First-principles data

Compound & Symmetry & Functional & K0 [GPa] \\
\hline
HfTa2Fe3 & P4/mmm & GGA-PBEsol & 216 \\
Sc6Zn7 & R-3m & MACE-MPA-0 (machine-learned potential) & 66 \\
Ta5Ti3 & Im-3m & GGA-PBEsol & 170 \\
FePtPd2 & P3m1 & EAM (force field) & 205 \\